Simulation summary

Crystal & Symmetry & Case & Theory & Remark & Result \\
\hline
InGaZnO$_4$ & P2/m, monoclinic & substitutional Au on the Ga site (Au$_{\mathrm{Ga}}$), Ga and Zn ordered in rows, charge -1, spin 1/2, about Cs symmetry, nucleus: Au with 5 O at 2.07 to 2.35 Å, part of the defect and with the most spin & PBEsol on HSE06 geometries & transition-metal guests' couplings missed their lab check; the orbital term is left out, and may be large & isotropic ¹⁹⁷Au hyperfine coupling a 53.2 MHz; axial ¹⁹⁷Au hyperfine coupling b (A∥ = a + 2b) 19.9 MHz \\
bare Ti(0001) & - & C atom (in C4H10NSi; bonded to 3 H and N; one of 2 alike) of reacted SiMe2(NMe2)2 (split into C4H10NSi (on Ti), 2 × H (on Ti) and C2H6N (on Ti)), coverage 0.84 per nm² & RPBE ΔSCF on r2SCAN+rVV10 geometries & its lab check passed, but had no case like this; other products may be lower; the hole is probably overscreened in this small cell; a charge-transfer final state, so the main line may lie higher & core-level C 1s binding energy (from the Fermi level, calibrated to one measured line) 286.06 eV \\
OH-terminated α-Al$_2$O$_3$(1$\bar{1}$02) with terminal and bridging OH densities of 4.1 and 4.1 nm⁻², respectively & - & surface Al atom (bonded to 5 O, and to O of the adsorbate; 1.6 Å below the adsorbate-free surface's top heavy atom; one of 2 alike) beside reacted acetylacetone (enol) (split into C5H7O2 (on Al) and H (on O)), surface coverage 0.82 nm⁻² & r2SCAN on r2SCAN+rVV10 geometries & other products may be lower & Bader charge of Al (ground state) 2.52 e; Bader charge of Al (with the core hole, counting its charge) 2.95 e; range of the initial-state Al 2p3/2 shifts over the like atoms (highest less lowest) 0.18 eV \\
CO adsorbed on Al-terminated RuAl(100) precovered with 11.2 CO per nm² & - & surface cell area 1.07 nm² & r2SCAN+rVV10//rev-vdW-DF2 & the same calculation in rev-vdW-DF2 missed its lab check on clean surfaces; it binds differently on the clean surface & change in adsorption energy from the clean surface (positive if weaker) 0.78 eV \\
gaseous MoCl5(NHMe) & - & name: pentachloro(methylamido)molybdenum & binary-encounter-Bethe (BEB) theory on G0W0 levels//ωB97X-D3(BJ) & not checked against measurements & total electron-impact ionization cross section at 12 eV 0.927 Å²; total electron-impact ionization cross section at 15 eV 4.62 Å²; total electron-impact ionization cross section at 20 eV 11.5 Å²; total electron-impact ionization cross section at 30 eV 20.4 Å²; total electron-impact ionization cross section at 50 eV 27.2 Å²; total electron-impact ionization cross section at 70 eV 28.3 Å² \\
monoclinic ZrO2 & P21/c & Si on Zr's site next to Ti on Zr's site, charge -1, spin 1/2, about C1 symmetry, nucleus: Zr with 7 O at 2.06 to 2.29 Å, 3.34 Å from the atom with the most spin & DD-PBE0 on HSE06 geometries & hardly checked against measurements for such a metal; the isotropic part is numerically unsure by about 3 MHz; the isotropic part lacks core polarization & isotropic ⁹¹Zr hyperfine coupling a -5.82 MHz \\
reaction Co(acac)3* → Co(CH3C(O)CHC(CH2)O)(acac)2* + H* on Co/Si-terminated CoSi(100) precovered with 3.8 I per nm² & - & 1.56 nm² cell, acac: acetylacetonate & r2SCAN+rVV10//rev-vdW-DF2 & the same calculation in rev-vdW-DF2 missed its lab check on clean surfaces' barriers; the search may have missed a lower arrangement of the layer; the slab's lower magnetic state isn't used & activation barrier from the adsorbed reactant 1.18 eV; energy of the transition state less that on the clean surface, both relative to the gas 1.34 eV \\
fluorinated wurtzite ZnO(10$\bar{1}$0) with 11.9 F/nm² & - & ligand transfer F* + B(OCH3)3 → OCH3* + BF(OCH3)2, which hands OCH3 to a top Zn atom (originally bonded to 4 F and 1 O), 1.34 nm² surface cell & r2SCAN+rVV10 & this method missed its lab check on barriers; a higher saddle may lie on the way; a lower path may exist; the saddle covers only part of the step; the surface is metastable, as it has a lower form & reverse barrier (from the adsorbed products) 0.02 eV \\